First-principles data

* Y₈SiTe₃Se₃ (space group R-3m, #166), neutral tellurium-on-selenium antisite defect, 30-atom cell, μ_i = μ_i(pure element): r2SCAN E_f 1.25 eV